Calculated properties

Q: What does DFT-r2SCAN give for BaSrTi<sub>2</sub>O<sub>6</sub> (I4mm, No. 107)?
A: The calculated band gap is 2.3 eV.
Experimentally, Ba0.5Sr0.5TiO3 (alloy, Pm-3m) has an optical gap of 3.2 eV (film, spin-coated at 8000 rpm on Si, annealed at 850 C, Tauc plot from reflectance).

Task: estimate the DFT-HSE06 result for a random mixed crystal of Ta<sub>2</sub>V<sub>0.5</sub>Mg<sub>0.5</sub>O<sub>6</sub> (P4<sub>2</sub>/mnm, No. 136).
Answer: calculated band gap 1.6 eV